Simulation summary

crystal  space group  theory  saturation magnetisation μ_0M_s [T]
NaLiNbBr6  P-31c  r2SCAN+rVV10  0.047